Simulation summary

Q: What does B3LYP-D4/C-PCM give for the second transition state in the aqueous cleavage of the Si-Si bond of Si(OH)3-SiH3 (a cluster model of silicon) by HF with HCl (3 further explicit waters, etchant at 1 mol/L, its parts already together, associative path; at this point: Si-Si breaks and 2 H transfers)?
A: The Si-Si distance (bond to the leaving group) is 3.356 Å and the magnitude of the imaginary frequency is 90 cm-1.

Task: estimate the B3LYP-D4/C-PCM result for the first transition state in the aqueous cleavage of the Si-Si bond of Si(OH)3-SiH3 (a cluster model of silicon) by H2F3⁻ (3 further explicit waters, etchant at 1 mol/L, associative path; at this point: Si-F forms).
Answer: Si-Si distance (bond to the leaving group) 2.337 Å, magnitude of the imaginary frequency 40 cm-1, Si-F distance (forming bond) 2.641 Å and angle between the forming bond and the bond to the leaving group 77 degrees

Task: estimate the B3LYP-D4/C-PCM result for the second transition state in the aqueous oxidation of the Si-Si bond of Si(OH)3-SiH3 (a cluster model of silicon) by peracetic acid with HF (3 further explicit waters, etchant at 1 mol/L, its parts already together, multistep oxidation; at this point: Si-O forms, Si-Si breaks, O-O breaks and H transfer).
Answer: Si-Si distance (bond to the leaving group) 2.423 Å and magnitude of the imaginary frequency 342 cm-1

Task: estimate the B3LYP-D4/C-PCM result for the second transition state in the aqueous oxidation of the Si-Si bond of SiH2(OH)-SiH2CH3 (a cluster model of carbon-doped silicon) by HO2⁻ (3 further explicit waters, etchant at 1 mol/L, multistep oxidation; at this point: Si-O forms, Si-Si breaks, O-O breaks and H transfer).
Answer: Si-Si distance (bond to the leaving group) 2.446 Å and magnitude of the imaginary frequency 438 cm-1

Q: What does B3LYP-D4/C-PCM give for the fourth transition state in the aqueous cleavage of the Si-Si bond of SiH2(OH)-Si(SiH3)2GeH3 (a cluster model of SiGe) by HF2⁻ (3 further explicit waters, etchant at 1 mol/L, associative path; at this point: H transfer)?
A: The Si-Si distance (bond to the leaving group) is 4.123 Å and the magnitude of the imaginary frequency is 1048 cm-1.

Q: What does B3LYP-D4/C-PCM give for the second transition state in the aqueous cleavage of the Si-Si bond of Si(OH)-Si at a corner of a ten-atom cage cut from silicon and capped with H, as on a (111) face (a cluster model of silicon) by water (3 further explicit waters, in pure water, associative path; at this point: Si-Si breaks) (remark: the vibrations don't confirm a saddle)?
A: The Si-Si distance (bond to the leaving group) is 3.842 Å and the magnitude of the imaginary frequency is 17 cm-1.

Q: What does B3LYP-D4/C-PCM give for the first transition state in the aqueous cleavage of the Si-Si bond of Si(OH)2-Si on an edge of a ten-atom cage cut from silicon and capped with H, as on a (100) face (a cluster model of silicon) by HF (3 further explicit waters, etchant at 1 mol/L, associative path; at this point: Si-F forms and 2 H transfers)?
A: The Si-Si distance (bond to the leaving group) is 2.369 Å, the magnitude of the imaginary frequency is 74 cm-1, the Si-F distance (forming bond) is 1.985 Å and the angle between the forming bond and the bond to the leaving group is 84 degrees.

Q: What does B3LYP-D4/C-PCM give for the first transition state in the aqueous oxidation of the Si-Si bond of Si(OH)-Si under the dimer of a nine-atom cage cut from Si(100) and capped with H (a cluster model of silicon) by peracetic acid (3 further explicit waters, etchant at 1 mol/L, multistep oxidation; at this point: Si-O forms and 2 H transfers)?
A: The Si-Si distance (bond to the leaving group) is 2.390 Å, the magnitude of the imaginary frequency is 487 cm-1, the Si-O distance (forming bond) is 1.953 Å and the angle between the forming bond and the bond to the leaving group is 81 degrees.